DFT results

r2SCAN+rVV10 predicts that 1L-InSe in contact with HfTe2 has an unrelaxed work of adhesion of 0.264 J/m^2, an interlayer spacing at the contact of 3.32 Å, a contact work function of 4.88 eV and a sheet-induced vacuum level shift of 0.0136 eV.